Task: estimate the HSE06 result for the N_i-H_i associate in monoclinic HfO2 (space group P21/c) (overall spin moment 1 μB when the defect charge is +1, 0 μB when it is 0, metastable arrangement when it is 0) (remark: one charge is never the lowest (negative U); the host also self-traps holes; such energies were too low in their lab check).
Answer: vertical photoluminescence energy for hole capture at charge 0 0.73 eV and vertical photoionization energy for hole emission from charge state +1 3.64 eV